DFT results

According to r2SCAN, BaSr4In in P4/mmm has an elastic tensor component C11 of 31.2 GPa, an elastic tensor component C12 of 1.5 GPa, an elastic tensor component C13 of 8.2 GPa, an elastic tensor component C33 of 30.9 GPa, an elastic tensor component C44 of 11.6 GPa and an elastic tensor component C66 of 6.8 GPa.

At the r2SCAN+U level, BiMn2OsO8 in Cmmm shows a calculated band gap Eg of 0.00 eV.